Relaxed structures from a DFT study of Hf at the coincidence interface of Rh(111) with Ti-terminated TiN(111)

They can include metastable forms and reference structures, such as a clean host or a free molecule. Learned potentials proposed many of the starting structures, and made any amorphous part.

A slab (HfN39Rh95Ti52, net moment 12.1 μB), relaxed in r2SCAN with the first 42 atoms held:
187
Lattice="10.7495 0 0 -5.3747 9.3093 0 0 0 33.36" pbc="T T F"
N -0.822 3.368 12.535
N 2.042 4.051 12.544
N -2.903 5.515 12.544
N -0.008 6.21 12.513
N 2.861 6.926 12.535
N -2.062 8.337 12.535
N 0.837 9.066 12.544
N 9.095 0.505 12.559
N 1.25 1.18 12.559
N 4.157 1.887 12.59
N 7.029 2.67 12.59
N 4.915 4.766 12.59
N 5.756 7.637 12.559
Ti 10.742 0.004 13.714
Ti 2.906 0.68 13.732
Ti 5.868 1.401 13.734
Ti 8.7 2.19 13.732
Ti 0.792 2.842 13.739
Ti 3.639 3.526 13.734
Ti 6.594 4.394 13.734
Ti -1.244 5.057 13.727
Ti 1.609 5.716 13.727
Ti 4.495 6.453 13.732
Ti -3.324 7.202 13.739
Ti -0.388 7.858 13.727
Ti 2.509 8.586 13.739
Rh -0.04 1.537 15.825
Rh -0.008 6.21 15.833
Rh 4.056 8.519 15.825
Rh -4.039 8.576 15.825
Rh 8.003 1.464 15.874
Rh 2.625 1.646 15.874
Rh -1.332 3.81 15.857
Rh 1.386 3.95 15.861
Rh -2.662 6.133 15.861
Rh 5.472 6.212 15.874
Rh 2.733 6.264 15.857
Rh 1.253 8.548 15.861
Rh -1.425 8.557 15.857
Rh 5.28 1.582 15.988
Rh 6.731 3.795 15.988
Rh 4.089 3.945 15.988
Ti 10.741 0.005 6.501
Ti 2.886 0.721 6.504
Ti 5.779 1.438 6.508
Ti 8.673 2.153 6.504
Ti 0.819 2.868 6.503
Ti 3.713 3.585 6.508
Ti 6.606 4.3 6.508
Ti -1.249 5.016 6.503
Ti 1.647 5.734 6.503
Ti 4.54 6.449 6.504
Ti -3.317 7.165 6.503
Ti -0.423 7.883 6.504
Ti 2.472 8.599 6.503
N 4.54 0.244 7.633
N 7.434 0.962 7.633
N -0.42 1.676 7.63
N 2.475 2.39 7.633
N 5.367 3.107 7.637
N 8.26 3.824 7.634
N 0.407 4.538 7.63
N 3.3 5.255 7.633
N 6.191 5.971 7.633
N -1.664 6.688 7.63
N 1.233 7.406 7.63
N 4.125 8.121 7.63
N -3.729 8.835 7.63
Ti 9.088 0.484 8.842
Ti 1.235 1.196 8.842
Ti -0.837 3.348 8.843
Ti 2.059 4.058 8.843
Ti -2.905 5.497 8.843
Ti -0.008 6.211 8.838
Ti 2.886 6.925 8.843
Ti 5.778 7.642 8.842
Ti -2.073 8.36 8.843
Ti 0.823 9.077 8.843
Ti 4.13 1.914 8.851
Ti 7.02 2.633 8.851
Ti 4.951 4.776 8.851
N 10.742 0.004 10.096
N 2.889 0.716 10.098
N 5.782 1.44 10.106
N 8.677 2.158 10.098
N 0.825 2.866 10.093
N 3.715 3.581 10.106
N 6.603 4.301 10.106
N -1.249 5.017 10.089
N 1.646 5.733 10.089
N 4.534 6.449 10.098
N -3.321 7.162 10.093
N -0.421 7.882 10.089
N 2.472 8.604 10.093
Ti -0.411 1.68 11.343
Ti 4.117 8.126 11.343
Ti -3.729 8.825 11.343
Ti 4.551 0.238 11.361
Ti 7.446 0.971 11.36
Ti 2.477 2.375 11.359
Ti 5.367 3.107 11.387
Ti 8.26 3.836 11.36
Ti 0.413 4.539 11.351
Ti 3.289 5.249 11.361
Ti 6.177 5.977 11.36
Ti -1.665 6.681 11.352
Ti 1.229 7.411 11.352
Rh 1.327 0.798 18.11
Rh 6.675 0.757 18.148
Rh 9.391 0.766 18.111
Rh 0.009 3.123 18.121
Rh 2.679 3.155 18.149
Rh -1.328 5.418 18.139
Rh 6.753 5.412 18.145
Rh 1.339 5.462 18.139
Rh -2.689 7.74 18.116
Rh -0.032 7.748 18.139
Rh 2.659 7.767 18.115
Rh 5.386 7.762 18.12
Rh 3.98 0.772 18.153
Rh 5.368 3.112 18.189
Rh 8.083 3.077 18.156
Rh 4.038 5.474 18.152
Rh 2.677 0.008 20.299
Rh 5.349 0.004 20.335
Rh 8.039 0.014 20.296
Rh 10.743 0.004 20.312
Rh -1.339 2.32 20.324
Rh 1.34 2.332 20.322
Rh 4.016 2.335 20.343
Rh 6.712 2.322 20.343
Rh 5.377 4.649 20.321
Rh 8.066 4.645 20.336
Rh 0.004 4.656 20.326
Rh 2.69 4.677 20.335
Rh -1.359 6.979 20.327
Rh 1.335 6.997 20.326
Rh 4.028 7.003 20.323
Rh 6.71 6.984 20.321
Rh -0.003 1.543 22.535
Rh 2.679 1.552 22.532
Rh 5.368 1.554 22.538
Rh 8.062 1.553 22.532
Rh -1.346 3.88 22.531
Rh 1.342 3.883 22.53
Rh 4.026 3.886 22.535
Rh 6.716 3.883 22.536
Rh -2.701 6.215 22.533
Rh -0.005 6.214 22.526
Rh 2.692 6.222 22.533
Rh 5.37 6.208 22.518
Rh -4.032 8.541 22.515
Rh -1.353 8.537 22.529
Rh 1.338 8.539 22.526
Rh 4.02 8.546 22.516
Rh 1.345 0.793 24.725
Rh 4.024 0.781 24.711
Rh 6.711 0.781 24.709
Rh 9.392 0.795 24.724
Rh -0.004 3.108 24.711
Rh 2.68 3.108 24.71
Rh 5.369 3.106 24.712
Rh 8.058 3.108 24.711
Rh -1.349 5.434 24.708
Rh 1.338 5.437 24.708
Rh 4.017 5.423 24.72
Rh 6.719 5.422 24.721
Rh -2.681 7.762 24.72
Rh -0.008 7.762 24.709
Rh 2.664 7.766 24.72
Hf 5.368 7.763 24.807
Rh -0.003 0.032 26.942
Rh 5.372 0.003 26.86
Rh 8.07 0 26.875
Rh -1.351 2.345 26.872
Rh 1.347 2.343 26.872
Rh 4.028 2.331 26.861
Rh 6.717 2.332 26.861
Rh -2.682 4.649 26.869
Rh 2.677 4.649 26.869
Rh -0.001 4.66 26.862
Rh 5.37 4.671 26.873
Rh -4.011 6.971 26.941
Rh -1.334 6.984 26.867
Rh 1.327 6.987 26.868
Rh 4.004 6.973 26.941
Rh -2.701 9.306 26.873

A slab (HfN39Rh95Ti52, net moment 8.6 μB), relaxed in r2SCAN with the first 42 atoms held:
187
Lattice="10.7495 0 0 -5.3747 9.3093 0 0 0 33.36" pbc="T T F"
N -0.822 3.368 12.535
N 2.042 4.051 12.544
N -2.903 5.515 12.544
N -0.008 6.21 12.513
N 2.861 6.926 12.535
N -2.062 8.337 12.535
N 0.837 9.066 12.544
N 9.095 0.505 12.559
N 1.25 1.18 12.559
N 4.157 1.887 12.59
N 7.029 2.67 12.59
N 4.915 4.766 12.59
N 5.756 7.637 12.559
Ti 10.742 0.004 13.714
Ti 2.906 0.68 13.732
Ti 5.868 1.401 13.734
Ti 8.7 2.19 13.732
Ti 0.792 2.842 13.739
Ti 3.639 3.526 13.734
Ti 6.594 4.394 13.734
Ti -1.244 5.057 13.727
Ti 1.609 5.716 13.727
Ti 4.495 6.453 13.732
Ti -3.324 7.202 13.739
Ti -0.388 7.858 13.727
Ti 2.509 8.586 13.739
Rh -0.04 1.537 15.825
Rh -0.008 6.21 15.833
Rh 4.056 8.519 15.825
Rh -4.039 8.576 15.825
Rh 8.003 1.464 15.874
Rh 2.625 1.646 15.874
Rh -1.332 3.81 15.857
Rh 1.386 3.95 15.861
Rh -2.662 6.133 15.861
Rh 5.472 6.212 15.874
Rh 2.733 6.264 15.857
Rh 1.253 8.548 15.861
Rh -1.425 8.557 15.857
Rh 5.28 1.582 15.988
Rh 6.731 3.795 15.988
Rh 4.089 3.945 15.988
Ti 10.741 0.005 6.5
Ti 2.886 0.721 6.504
Ti 5.779 1.438 6.508
Ti 8.673 2.153 6.504
Ti 0.819 2.868 6.503
Ti 3.713 3.585 6.508
Ti 6.606 4.3 6.508
Ti -1.249 5.016 6.503
Ti 1.647 5.734 6.503
Ti 4.54 6.449 6.504
Ti -3.317 7.165 6.503
Ti -0.423 7.883 6.503
Ti 2.472 8.599 6.503
N 4.54 0.244 7.633
N 7.434 0.962 7.633
N -0.42 1.676 7.63
N 2.475 2.39 7.633
N 5.367 3.107 7.637
N 8.26 3.824 7.633
N 0.407 4.538 7.63
N 3.3 5.255 7.633
N 6.191 5.971 7.633
N -1.664 6.688 7.63
N 1.233 7.406 7.63
N 4.125 8.121 7.63
N -3.729 8.835 7.63
Ti 9.088 0.485 8.842
Ti 1.235 1.196 8.842
Ti -0.837 3.348 8.843
Ti 2.059 4.058 8.843
Ti -2.905 5.497 8.843
Ti -0.008 6.211 8.838
Ti 2.886 6.924 8.843
Ti 5.778 7.642 8.842
Ti -2.073 8.36 8.843
Ti 0.823 9.077 8.843
Ti 4.13 1.913 8.851
Ti 7.02 2.633 8.851
Ti 4.951 4.776 8.851
N 10.742 0.004 10.096
N 2.889 0.716 10.098
N 5.783 1.44 10.106
N 8.677 2.158 10.098
N 0.825 2.866 10.093
N 3.715 3.581 10.106
N 6.603 4.301 10.106
N -1.249 5.017 10.089
N 1.646 5.733 10.089
N 4.534 6.449 10.098
N -3.321 7.162 10.093
N -0.421 7.882 10.089
N 2.472 8.604 10.093
Ti -0.411 1.68 11.343
Ti 4.117 8.126 11.342
Ti -3.729 8.825 11.343
Ti 4.551 0.238 11.36
Ti 7.446 0.971 11.36
Ti 2.477 2.375 11.359
Ti 5.367 3.107 11.387
Ti 8.26 3.836 11.36
Ti 0.413 4.539 11.352
Ti 3.289 5.248 11.361
Ti 6.177 5.977 11.359
Ti -1.665 6.681 11.351
Ti 1.229 7.411 11.352
Rh 1.328 0.795 18.113
Rh 6.672 0.759 18.148
Rh 9.39 0.765 18.113
Rh 0.009 3.121 18.118
Rh 2.683 3.151 18.147
Rh -1.33 5.418 18.136
Rh 6.751 5.412 18.147
Rh -2.69 7.741 18.118
Rh -0.033 7.753 18.136
Rh 2.66 7.769 18.117
Rh 5.386 7.762 18.113
Rh 3.982 0.774 18.154
Rh 5.37 3.107 18.19
Rh 8.08 3.075 18.154
Rh 1.34 5.462 18.153
Rh 4.041 5.473 18.154
Rh 2.665 0 20.32
Rh 5.348 0.007 20.331
Rh 8.054 0.01 20.317
Rh 10.744 0.004 20.309
Rh 1.341 2.33 20.315
Rh 4.019 2.332 20.34
Rh 6.713 2.323 20.349
Rh 9.408 2.317 20.319
Rh 8.062 4.643 20.331
Rh 0.003 4.655 20.324
Rh 2.69 4.675 20.333
Rh 5.38 4.663 20.34
Rh -1.361 6.981 20.32
Rh 1.334 6.997 20.323
Rh 4.031 7.004 20.317
Rh 6.712 6.984 20.318
Rh -0.006 1.554 22.528
Rh 2.683 1.554 22.531
Rh 5.372 1.556 22.543
Rh 8.059 1.555 22.539
Rh -1.333 3.887 22.496
Rh 1.34 3.883 22.52
Rh 4.015 3.893 22.505
Rh 6.717 3.879 22.542
Rh -2.693 6.206 22.525
Rh -0.005 6.211 22.516
Rh 2.683 6.216 22.52
Rh 5.371 6.212 22.531
Rh -4.038 8.537 22.53
Rh -1.349 8.539 22.526
Rh 1.339 8.526 22.495
Rh 4.025 8.543 22.528
Rh 1.337 0.785 24.712
Rh 4.034 0.786 24.716
Rh 9.391 0.786 24.72
Rh -0.01 3.114 24.69
Rh 2.685 3.116 24.69
Rh -1.344 5.426 24.687
Rh 1.337 5.436 24.71
Rh 4.02 5.429 24.691
Rh 6.712 5.424 24.715
Rh -2.69 7.758 24.707
Rh 0.001 7.762 24.687
Rh 2.671 7.764 24.689
Rh 5.363 7.761 24.711
Rh 6.713 0.792 24.751
Rh 5.38 3.101 24.753
Rh 8.047 3.1 24.751
Rh 0 0.002 26.867
Rh 2.683 0.003 26.864
Rh -1.303 2.314 26.875
Rh 1.342 2.336 26.875
Rh 3.988 2.313 26.876
Rh -2.685 4.704 26.874
Rh -0.01 4.653 26.851
Rh 2.694 4.655 26.853
Rh 5.367 4.706 26.874
Rh -4.035 6.988 26.864
Rh -1.343 6.983 26.871
Rh 1.341 6.997 26.851
Rh 4.023 6.984 26.875
Rh -0.039 9.286 26.873
Rh 2.72 9.288 26.875
Hf 6.716 2.332 27.038

A slab (HfN39Rh96Ti52, net moment 10.8 μB), relaxed in r2SCAN with the first 42 atoms held:
188
Lattice="10.7495 0 0 -5.3747 9.3093 0 0 0 33.36" pbc="T T F"
N -0.822 3.368 12.535
N 2.042 4.051 12.544
N -2.903 5.515 12.544
N -0.008 6.21 12.513
N 2.861 6.926 12.535
N -2.062 8.337 12.535
N 0.837 9.066 12.544
N 9.095 0.505 12.559
N 1.25 1.18 12.559
N 4.157 1.887 12.59
N 7.029 2.67 12.59
N 4.915 4.766 12.59
N 5.756 7.637 12.559
Ti 10.742 0.004 13.714
Ti 2.906 0.68 13.732
Ti 5.868 1.401 13.734
Ti 8.7 2.19 13.732
Ti 0.792 2.842 13.739
Ti 3.639 3.526 13.734
Ti 6.594 4.394 13.734
Ti -1.244 5.057 13.727
Ti 1.609 5.716 13.727
Ti 4.495 6.453 13.732
Ti -3.324 7.202 13.739
Ti -0.388 7.858 13.727
Ti 2.509 8.586 13.739
Rh -0.04 1.537 15.825
Rh -0.008 6.21 15.833
Rh 4.056 8.519 15.825
Rh -4.039 8.576 15.825
Rh 8.003 1.464 15.874
Rh 2.625 1.646 15.874
Rh -1.332 3.81 15.857
Rh 1.386 3.95 15.861
Rh -2.662 6.133 15.861
Rh 5.472 6.212 15.874
Rh 2.733 6.264 15.857
Rh 1.253 8.548 15.861
Rh -1.425 8.557 15.857
Rh 5.28 1.582 15.988
Rh 6.731 3.795 15.988
Rh 4.089 3.945 15.988
Hf 4.132 1.922 4.392
Ti 0.003 0.007 6.488
Ti 2.91 0.743 6.531
Ti 5.749 1.448 6.536
Ti 8.671 2.151 6.494
Ti 0.858 2.857 6.482
Ti 3.72 3.553 6.537
Ti 6.579 4.273 6.486
Ti -1.25 5.016 6.491
Ti 1.65 5.733 6.493
Ti 4.537 6.439 6.493
Ti -3.317 7.167 6.493
Ti -0.434 7.921 6.482
Ti 2.466 8.607 6.491
N 7.456 0.959 7.634
N -0.415 1.681 7.611
N 8.257 3.825 7.615
N 0.407 4.536 7.61
N 3.292 5.275 7.634
N 6.193 5.964 7.615
N -1.661 6.689 7.611
N 1.227 7.407 7.611
N 4.125 8.121 7.614
N -3.742 8.817 7.631
N 4.54 0.246 7.675
N 2.477 2.389 7.675
N 5.366 3.106 7.678
Ti 9.1 0.485 8.834
Ti 1.227 1.189 8.843
Ti -0.833 3.347 8.828
Ti 2.052 4.071 8.842
Ti -2.907 5.494 8.827
Ti -0.009 6.214 8.823
Ti 2.88 6.934 8.835
Ti 5.773 7.632 8.834
Ti -2.08 8.349 8.843
Ti 0.833 9.074 8.844
Ti 4.13 1.913 8.911
Ti 7.034 2.633 8.851
Ti 4.949 4.787 8.853
N 10.742 0 10.095
N 2.885 0.71 10.107
N 5.79 1.439 10.115
N 8.684 2.158 10.095
N 0.824 2.866 10.09
N 3.712 3.588 10.115
N 6.603 4.301 10.103
N -1.249 5.017 10.08
N 1.643 5.739 10.086
N 4.53 6.451 10.098
N -3.324 7.156 10.09
N -0.422 7.882 10.086
N 2.476 8.607 10.093
Ti -0.413 1.683 11.341
Ti 0.411 4.54 11.349
Ti -1.665 6.68 11.349
Ti 4.117 8.126 11.339
Ti -3.728 8.827 11.338
Ti 4.551 0.234 11.364
Ti 7.445 0.97 11.355
Ti 2.474 2.376 11.364
Ti 5.369 3.109 11.391
Ti 8.261 3.837 11.357
Ti 3.29 5.248 11.356
Ti 6.18 5.977 11.358
Ti 1.228 7.408 11.35
Rh 1.329 0.796 18.114
Rh 6.672 0.759 18.148
Rh 9.39 0.765 18.114
Rh 0.009 3.123 18.119
Rh 2.682 3.154 18.148
Rh -1.328 5.419 18.137
Rh 6.751 5.411 18.149
Rh 1.34 5.462 18.137
Rh -2.689 7.741 18.119
Rh -0.032 7.752 18.137
Rh 2.659 7.769 18.119
Rh 5.386 7.763 18.114
Rh 3.984 0.775 18.155
Rh 5.368 3.108 18.191
Rh 8.081 3.075 18.154
Rh 4.04 5.474 18.155
Rh 2.666 0 20.32
Rh 5.35 0.003 20.332
Rh 8.053 0.007 20.318
Rh 10.743 0.005 20.309
Rh -1.338 2.321 20.32
Rh 1.341 2.333 20.318
Rh 4.016 2.336 20.34
Rh 6.713 2.323 20.34
Rh 8.067 4.644 20.332
Rh 0.004 4.656 20.323
Rh 2.689 4.676 20.331
Rh 5.376 4.665 20.341
Rh -1.357 6.979 20.323
Rh 1.335 6.997 20.323
Rh 4.029 7.003 20.32
Rh 6.712 6.983 20.318
Rh -0.002 1.554 22.526
Rh 2.679 1.553 22.529
Rh 5.369 1.554 22.532
Rh 8.063 1.553 22.529
Rh -1.343 3.881 22.524
Rh 1.34 3.884 22.523
Rh 4.026 3.886 22.532
Rh 6.717 3.883 22.532
Rh -2.691 6.21 22.523
Rh -0.004 6.211 22.52
Rh 2.683 6.216 22.524
Rh 5.371 6.216 22.529
Rh -4.038 8.537 22.526
Rh -1.352 8.536 22.524
Rh 1.339 8.538 22.523
Rh 4.028 8.541 22.526
Rh 1.337 0.779 24.71
Rh 4.023 0.779 24.706
Rh 6.712 0.78 24.705
Rh 9.401 0.78 24.709
Rh -0.004 3.107 24.705
Rh 2.68 3.108 24.706
Rh 5.369 3.108 24.707
Rh 8.058 3.107 24.706
Rh -1.349 5.434 24.703
Rh 1.338 5.436 24.703
Rh 4.025 5.437 24.706
Rh 6.712 5.436 24.706
Rh -2.695 7.761 24.706
Rh -0.008 7.762 24.703
Rh 2.68 7.764 24.705
Rh 5.368 7.764 24.71
Rh -0.002 0.005 26.864
Rh 2.686 0.003 26.862
Rh 5.372 0.004 26.859
Rh 8.059 0.006 26.862
Rh -1.344 2.333 26.861
Rh 1.344 2.332 26.862
Rh 4.03 2.331 26.861
Rh 6.717 2.332 26.861
Rh -2.689 4.659 26.859
Rh -0.001 4.66 26.858
Rh 2.686 4.66 26.859
Rh 5.372 4.659 26.861
Rh -1.346 6.985 26.858
Rh 1.341 6.987 26.858
Rh 4.028 6.987 26.862
Rh 6.715 6.985 26.862

A slab (HfN39Rh96Ti52, net moment 11.1 μB), relaxed in r2SCAN with the first 42 atoms held:
188
Lattice="10.7495 0 0 -5.3747 9.3093 0 0 0 33.36" pbc="T T F"
N -0.822 3.368 12.535
N 2.042 4.051 12.544
N -2.903 5.515 12.544
N -0.008 6.21 12.513
N 2.861 6.926 12.535
N -2.062 8.337 12.535
N 0.837 9.066 12.544
N 9.095 0.505 12.559
N 1.25 1.18 12.559
N 4.157 1.887 12.59
N 7.029 2.67 12.59
N 4.915 4.766 12.59
N 5.756 7.637 12.559
Ti 10.742 0.004 13.714
Ti 2.906 0.68 13.732
Ti 5.868 1.401 13.734
Ti 8.7 2.19 13.732
Ti 0.792 2.842 13.739
Ti 3.639 3.526 13.734
Ti 6.594 4.394 13.734
Ti -1.244 5.057 13.727
Ti 1.609 5.716 13.727
Ti 4.495 6.453 13.732
Ti -3.324 7.202 13.739
Ti -0.388 7.858 13.727
Ti 2.509 8.586 13.739
Rh -0.04 1.537 15.825
Rh -0.008 6.21 15.833
Rh 4.056 8.519 15.825
Rh -4.039 8.576 15.825
Rh 8.003 1.464 15.874
Rh 2.625 1.646 15.874
Rh -1.332 3.81 15.857
Rh 1.386 3.95 15.861
Rh -2.662 6.133 15.861
Rh 5.472 6.212 15.874
Rh 2.733 6.264 15.857
Rh 1.253 8.548 15.861
Rh -1.425 8.557 15.857
Rh 5.28 1.582 15.988
Rh 6.731 3.795 15.988
Rh 4.089 3.945 15.988
Hf 5.367 3.107 4.391
Ti 10.741 0.004 6.478
Ti 2.904 0.74 6.486
Ti 5.775 1.465 6.545
Ti 8.648 2.159 6.486
Ti 0.825 2.868 6.49
Ti 3.741 3.575 6.545
Ti 6.584 4.282 6.545
Ti -1.255 5.013 6.494
Ti 1.652 5.73 6.494
Ti 4.547 6.423 6.486
Ti -3.32 7.161 6.49
Ti -0.423 7.889 6.495
Ti 2.47 8.603 6.49
N 4.524 0.238 7.634
N 7.452 0.964 7.633
N -0.421 1.678 7.609
N 2.468 2.373 7.634
N 8.273 3.812 7.634
N 0.406 4.539 7.619
N 3.303 5.272 7.634
N 6.18 5.985 7.633
N -1.662 6.688 7.619
N 1.233 7.404 7.619
N 4.125 8.119 7.608
N -3.727 8.835 7.608
N 5.367 3.107 7.728
Ti 9.092 0.485 8.83
Ti 1.233 1.192 8.83
Ti -0.832 3.345 8.833
Ti 2.059 4.058 8.838
Ti -2.905 5.497 8.837
Ti -0.008 6.21 8.829
Ti 2.886 6.93 8.833
Ti 5.775 7.645 8.83
Ti -2.078 8.357 8.833
Ti 0.823 9.077 8.838
Ti 4.121 1.903 8.876
Ti 7.033 2.631 8.875
Ti 4.947 4.788 8.876
N 10.742 0.004 10.094
N 2.883 0.709 10.1
N 5.784 1.437 10.117
N 8.686 2.155 10.1
N 0.826 2.863 10.09
N 3.712 3.582 10.117
N 6.605 4.303 10.116
N -1.247 5.016 10.084
N 1.646 5.735 10.084
N 4.532 6.458 10.1
N -3.324 7.162 10.09
N -0.423 7.881 10.084
N 2.474 8.607 10.09
Ti -0.412 1.68 11.338
Ti 0.413 4.539 11.348
Ti -1.665 6.681 11.348
Ti 1.229 7.411 11.348
Ti 4.118 8.126 11.338
Ti -3.729 8.826 11.338
Ti 4.551 0.235 11.361
Ti 7.446 0.968 11.36
Ti 2.474 2.376 11.36
Ti 5.367 3.107 11.392
Ti 8.262 3.837 11.361
Ti 3.287 5.25 11.361
Ti 6.18 5.978 11.36
Rh 1.329 0.796 18.114
Rh 6.672 0.759 18.148
Rh 9.39 0.765 18.114
Rh 0.009 3.123 18.118
Rh 2.682 3.154 18.148
Rh -1.328 5.418 18.137
Rh 6.751 5.411 18.149
Rh 1.34 5.463 18.137
Rh -2.689 7.741 18.119
Rh -0.032 7.752 18.137
Rh 2.659 7.769 18.119
Rh 5.386 7.762 18.114
Rh 3.984 0.775 18.155
Rh 5.368 3.108 18.191
Rh 8.081 3.075 18.154
Rh 4.04 5.473 18.155
Rh 2.666 0 20.32
Rh 5.35 0.003 20.332
Rh 8.053 0.007 20.318
Rh 10.743 0.005 20.309
Rh -1.338 2.321 20.32
Rh 1.341 2.333 20.318
Rh 4.016 2.336 20.34
Rh 6.713 2.323 20.34
Rh 8.067 4.644 20.332
Rh 0.004 4.656 20.323
Rh 2.689 4.676 20.331
Rh 5.376 4.665 20.341
Rh -1.357 6.979 20.323
Rh 1.335 6.997 20.323
Rh 4.029 7.003 20.32
Rh 6.712 6.983 20.319
Rh -0.002 1.554 22.526
Rh 2.679 1.553 22.529
Rh 5.369 1.554 22.532
Rh 8.063 1.553 22.529
Rh -1.343 3.881 22.524
Rh 1.341 3.884 22.523
Rh 4.026 3.886 22.532
Rh 6.718 3.883 22.532
Rh -2.691 6.21 22.524
Rh -0.004 6.211 22.52
Rh 2.683 6.216 22.524
Rh 5.371 6.216 22.529
Rh -4.038 8.537 22.526
Rh -1.352 8.536 22.525
Rh 1.339 8.538 22.523
Rh 4.028 8.541 22.526
Rh 1.337 0.779 24.71
Rh 4.023 0.78 24.706
Rh 6.712 0.78 24.705
Rh 9.401 0.78 24.71
Rh -0.004 3.107 24.706
Rh 2.681 3.108 24.705
Rh 5.369 3.108 24.707
Rh 8.058 3.107 24.706
Rh -1.349 5.434 24.703
Rh 1.338 5.437 24.703
Rh 4.025 5.438 24.706
Rh 6.713 5.436 24.706
Rh -2.695 7.761 24.706
Rh -0.008 7.762 24.703
Rh 2.681 7.765 24.706
Rh 5.368 7.764 24.71
Rh -0.002 0.005 26.864
Rh 2.686 0.003 26.862
Rh 5.372 0.004 26.859
Rh 8.059 0.006 26.862
Rh -1.344 2.333 26.862
Rh 1.344 2.332 26.862
Rh 4.03 2.331 26.861
Rh 6.717 2.333 26.861
Rh -2.689 4.659 26.859
Rh 0 4.66 26.858
Rh 2.686 4.66 26.859
Rh 5.372 4.659 26.861
Rh -4.034 6.985 26.862
Rh -1.346 6.985 26.858
Rh 1.341 6.987 26.858
Rh 4.028 6.987 26.862
